Calculated properties

the reactant complex of the gas-phase reaction HfI4 + Si(OH)(OSiH3)3 → Hf(OSi(OSiH3)3)I3 + HI, singlet; second reactant: a molecular model of a lone silanol; surface modeled: silica by PW6B95-D3(BJ)//ωB97X-D3(BJ) (remark: not checked against measurements) → enthalpy at 298 K relative to the separated reactants -97.4 kJ/mol
reactant complex of the gas-phase ligand exchange Ru(MeCp)2 + AlH3 → RuH(MeCp) + AlH2(MeCp), singlet state by r2SCAN-D4//ωB97X-D3(BJ) (remark: not checked against measurements) → enthalpy at 298 K relative to the separated reactants -45.6 kJ/mol
reactant complex of the gas-phase oxidative addition MoCp(CO)(NO) + SiH2Cl2 → Mo(SiH2Cl)CpCl(CO)(NO), singlet state by ωB97M-V//ωB97X-D3(BJ) (ωB97X-V for some structures) (remark: not checked against measurements) → enthalpy at 298 K relative to the separated reactants -176.2 kJ/mol
the reactant complex of the gas-phase reaction Al(CH3CH(CH3)O)(CH3)2 + SiF(OSiH3)3 → Al(CH3)2F + Si(OSiH3)3(OCH(CH3)2), singlet; second reactant: a molecular model of a fluoride; surface modeled: silica by r2SCAN-D4//ωB97X-D3(BJ) (remark: not checked against measurements) → enthalpy at 298 K relative to the separated reactants -118.6 kJ/mol
the reactant complex of the gas-phase abstraction MoH2Cp2 + OH → MoHCp2 + H2O, doublet by PW6B95-D3(BJ)//ωB97X-D3(BJ) (remark: not checked against measurements) → enthalpy at 298 K relative to the separated reactants -123.3 kJ/mol
intermediate minimum on the potential energy surface for the gas-phase ligand exchange MoO2I2 + BH3 → MoH(O)2I + BH2I, singlet spin state, old bonds retained alongside the new by r2SCAN-D4//ωB97X-D3(BJ) (remark: not checked against measurements) → enthalpy at 298 K relative to the separated reactants -57.6 kJ/mol
product complex for the gas-phase ligand-exchange reaction MoI4 + AlH3 → MoHI3 + AlH2I, multiplicity = 3 by r2SCAN-D4//ωB97X-D3(BJ) (remark: not checked against measurements) → enthalpy at 298 K relative to the separated reactants -127.6 kJ/mol
reactant complex (RC) for the abstraction Al(CH3)2Cl(g) + CH3(g) → Al(CH2)(CH3)Cl(g) + CH4(g), calculated as a doublet by ωB97M-V//ωB97X-D3(BJ) (remark: not checked against measurements) → enthalpy at 298 K relative to the separated reactants -28.1 kJ/mol
initial complex of MoI4 with AlH(CH3)2 on the gas-phase ligand-exchange pathway to MoHI3 + Al(CH3)2I, multiplicity = 3 by PW6B95-D3(BJ)//ωB97X-D3(BJ) (remark: not checked against measurements) → enthalpy at 298 K relative to the separated reactants -30.7 kJ/mol
reactant complex of the gas-phase reaction Hf(CH3O)3Cp + cyclo[OSiH2OSiH2] → Hf(OSiH2OSiH2OCH3)(CH3O)2Cp, singlet; second reactant: a molecular model of a siloxane ring of two Si; surface modeled: silica by PBE0-D3(BJ)//ωB97X-D3(BJ) (remark: not checked against measurements) → enthalpy at 298 K relative to the separated reactants -58.9 kJ/mol
encounter complex of AlF3 and SiCl2 preceding the gas-phase insertion that yields Al(SiCl2F)F2, singlet state by PW6B95-D3(BJ)//ωB97X-D3(BJ) (remark: not checked against measurements) → enthalpy at 298 K relative to the separated reactants -119.8 kJ/mol
product complex (PC) for the silylation RhCl3(g) + Si2H6(g) → Rh(SiH3)Cl2(g) + SiH3Cl(g), singlet state by PW6B95-D3(BJ)//ωB97X-D3(BJ) (remark: not checked against measurements; a ground state's spin is unsure) → enthalpy at 298 K relative to the separated reactants -291.2 kJ/mol
the reactant complex of the gas-phase oxidative addition MoCp2 + SiH2Cl2 → MoH(SiHCl2)Cp2, triplet by r2SCAN-D4//ωB97X-D3(BJ) (remark: not checked against measurements) → enthalpy at 298 K relative to the separated reactants -13.7 kJ/mol
reactant complex of the gas-phase oxygen transfer Co(CO)3 + N2O → CoO(CO)3 + N2, calculated as a doublet by PBE0-D3(BJ)//ωB97X-D3(BJ) (remark: not checked against measurements; spin-contaminated) → enthalpy at 298 K relative to the separated reactants -28.5 kJ/mol
product complex of the gas-phase protolysis Ti(N(CH3)2)3Cp + HCl → Ti(N(CH3)2)2CpCl + HN(CH3)2, singlet state by PBE0-D3(BJ)//ωB97X-D3(BJ) (remark: not checked against measurements) → enthalpy at 298 K relative to the separated reactants -91.8 kJ/mol
reactant complex of the gas-phase ligand exchange Ru(C2H5)Cp(CO)2 + AlH(CH3)2 → RuHCp(CO)2 + Al(C2H5)(CH3)2, singlet state by PW6B95-D3(BJ)//ωB97X-D3(BJ) (remark: not checked against measurements) → enthalpy at 298 K relative to the separated reactants -25.0 kJ/mol
product complex of the gas-phase protolysis Ir(acac)(cod) + CH3OH → Ir(CH3O)(cod) + Hacac, singlet; Hacac: acetylacetone (enol), acac: acetylacetonate, cod: 1,5-cyclooctadiene by PBE0-D3(BJ)//ωB97X-D3(BJ) (remark: not checked against measurements) → enthalpy at 298 K relative to the separated reactants 58.3 kJ/mol
reactant-side complex (gas-phase ligand exchange, MoCl4 + SiH3N(CH3)2 → Mo(N(CH3)2)Cl3 + SiH3Cl), multiplicity = 3 by r2SCAN-D4//ωB97X-D3(BJ) (remark: not checked against measurements) → enthalpy at 298 K relative to the separated reactants -74.7 kJ/mol
intermediate minimum on the potential energy surface for the gas-phase ligand exchange ReCl5 + AlH3 → ReHCl4 + AlH2Cl, triplet, with both the old and the new bonds, off the path by ωB97M-V//ωB97X-D3(BJ) (remark: not checked against measurements; strong spin-orbit coupling is left out) → enthalpy at 298 K relative to the separated reactants -153.2 kJ/mol
intermediate in the gas-phase addition of HCHO to MoO2Br2 to form Mo(HCOO)(OH)Br2, singlet, whose only reacting bonds are the old H-C and the new C-O by ωB97M-V//ωB97X-D3(BJ) (remark: not checked against measurements) → enthalpy at 298 K relative to the separated reactants 12.8 kJ/mol
the reactant complex of the gas-phase reaction HF + Si(OH)3(Si(OH)3) → SiH(OH)3 + SiF(OH)3, singlet; second reactant: a molecular model of an oxygen vacancy, which is an Si-Si bond; surface modeled: silica by r2SCAN-D4//ωB97X-D3(BJ) (remark: not checked against measurements) → enthalpy at 298 K relative to the separated reactants -52.4 kJ/mol
product complex of the gas-phase protolysis CoCp2 + HI → CoCpI + CpH, calculated as a doublet by PW6B95-D3(BJ)//ωB97X-D3(BJ) (remark: not checked against measurements) → enthalpy at 298 K relative to the separated reactants -37.1 kJ/mol
the reactant complex of the gas-phase ligand exchange ZrCl4 + SiH(CH3)3 → ZrHCl3 + SiCl(CH3)3, singlet by r2SCAN-D4//ωB97X-D3(BJ) (remark: not checked against measurements) → enthalpy at 298 K relative to the separated reactants -28.4 kJ/mol
an intermediate of the gas-phase ligand exchange HfI4 + BH3 → HfHI3 + BH2I, singlet, with both the old and the new bonds by PBE0-D3(BJ)//ωB97X-D3(BJ) (remark: not checked against measurements) → enthalpy at 298 K relative to the separated reactants -99.7 kJ/mol